* LiY2OsO6 (space group P21/c): r2SCAN largest spin moment within a sphere 1.35 μB, best other order less best altermagnet -0.4 meV per magnetic atom
* CuNi2Se3 (space group P21/m, No. 11): r2SCAN+rVV10 largest spin moment within a sphere 0.51 μB